Simulation summary

Crystal; Space group; Case; Functional; Remark; Result
TaP; I41md; (001) cleavage, NbAs-type, cleaved between atomic layers 1.90 Å apart to give Ta- and P-terminated surfaces; PBEsol on rescaled r2SCAN geometries; "not checked against measurements; may be of another magnetic state"; "unrelaxed work of separation (both surfaces combined) 5.57 J m-2; maximum traction under rigid separation (estimated at the r2SCAN peak-traction opening) 40.0 GPa"
InP; F-43m; (100) cleavage, split across an interplanar gap of 1.48 Å, exposing phosphorus on one face and indium on the opposite face; PBEsol on rescaled r2SCAN geometries; "not checked against measurements; may be of another magnetic state; may depend on the slab's thickness"; unrelaxed work of separation (both surfaces combined) 3.56 J m-2
BaSnO3; Pm-3m; (110) cleavage, cubic perovskite, symmetric cleavage that splits one layer's atoms between the two halves, both faces O-terminated; r2SCAN+rVV10 on r2SCAN geometries; "not checked against measurements; this cut was chosen for its relaxed work, and a flat one may break fewer bonds"; "unrelaxed work of separation (both surfaces combined) 4.45 J m-2; maximum traction under rigid separation (estimated at the r2SCAN peak-traction opening) 27.4 GPa"
the fcc Rh(111) / about 10 Å of melt-quenched W2N / fcc Rh(111) junction; -; the lowest in energy of 3 small samples, listed from the bottom up, close-packed rows parallel, the two leads aligned; GGA-PBEsol; "the same calculation in r2SCAN missed its lab check; a learned potential made the glass"; "lowest unrelaxed work of separation among the cuts 4.14 J m-2; work of separation after relaxation at the weakest rigid cleavage plane 4.04 J m-2; rigid W_sep between the lower Rh and the W2N 5.96 J m-2; rigid work of separation between the W2N and the upper Rh 6.21 J m-2"
MoSi2; P6222; (10-11) cleavage, C40 structure, split-layer cut (one plane's atoms distributed over both sides), symmetric Si termination; PBEsol on rescaled r2SCAN geometries; "not checked against measurements; may be of another magnetic state; treated as a metal, though r2SCAN gives it a small gap; this cut was chosen for its relaxed work, and a flat one may break fewer bonds"; "unrelaxed work of separation (both surfaces combined) 5.11 J m-2; maximum traction under rigid separation (estimated at the r2SCAN peak-traction opening) 36.4 GPa"